{"compound": "the reaction cyclo[C(CHCHO)CHCHCHCH]* → cyclo[C(CHCH)CHCHCHCH]* + O* on Rh(100)", "method": "rev-vdW-DF2", "remark": "this method missed its lab check", "activation energy (Ea) relative to the adsorbed reactant state [eV]": 1.29, "transition-state energy relative to the gas-phase reactant [eV]": -3.62}